Simulation summary

| compound | space group | case | lab value | method | result |
|---|---|---|---|---|---|
| MnF2 | I4/mmm | - | MnF2 (rutile, P42/mnm): band gap 9.0 eV | HSE06 hybrid DFT | calculated electronic band gap 5.3 eV |
| Ca$_5$N$_2$SeS | Cm | - | - | HSE06 hybrid DFT | volume 21 Å³ per atom |
| Sn$_3$Cd$_3$SSe$_5$ | P3m1 | - | - | r2SCAN meta-GGA | m$_e$* 0.98 m0 |
| V2Sn3S2Se8 | P3m1 | - | - | TASK | magnetic moment 0.1 μB/atom |
| HfTi$_5$Sn$_2$O | Cm | - | - | SevenNet-0 (machine-learned potential) | polycrystalline shear modulus in the Voigt-Reuss-Hill approximation 27.29 GPa; Hill-averaged Young's modulus 76.13 GPa; Poisson's ratio (Voigt–Reuss–Hill average) 0.395; v$_L$ (polycrystal) 4.608 km s⁻¹; v$_t$ (polycrystal) 1.919 km s⁻¹; Debye temperature from elastic constants 252.8 K |
| WMoS$_3$Se | - | freestanding sheet, uniaxial strain of +2% in the sheet plane, transverse to the shortest primitive vector | - | DFT (PBEsol) | lowest q = 0 optical phonon frequency ν$_{opt}$ (minus sign if imaginary) 122.3 cm-1 |
| Ni$_3$Co$_3$Ga$_2$ | Pmmm | biaxial ε$_∥$ = +1.2%, (001) plane | - | DFT (PBEsol) | magnetic moment 0.6 μB/atom |
| W$_2$VSnTe$_8$ | P3m1 | - | - | r2SCAN+rVV10 | electronic DOS in a window of about ±0.4 eV centered on the Fermi energy 0.563 states/eV per atom; electron spin polarization in an energy window around E$_F$ 22.74 %; maximum site-projected spin moment 1.659 Bohr magnetons |
| Nb$_5$Fe$_4$Au | P4/mmm | - | - | MACE-MPA-0 (machine-learned potential) | volume 15 Å³ per atom |
| TiMn2S6 | C2/m | at 1 GPa | - | r2SCAN+rVV10 | magnetic moment 0.7 μB/atom |
| MgCd4S3Se2 | R3m | - | - | HSE12 | volume 26 Å³ per atom |
| Ti$_2$Co | I4/mmm | uniaxial ε_[110] = +2.4%, ε$_⊥$ = 0 | - | HSE03 | magnetic moment 0.2 μB/atom |